Simulation summary

bixbyite In2O3, Zn–H defect pair (Zn_In–H_i), charge +1, spin 1/2, on the In site with 6 O at a mean 2.19 Å, about C1 symmetry, nucleus: In with 6 O at 2.14 to 2.21 Å, 2.16 Å from the atom with the most spin by PBEsol on HSE06 geometries -> quadrupole coupling eQVzz/h of ¹¹⁵In -82.0 MHz, net spin on the atom (in its Voronoi cell) -0.007 electrons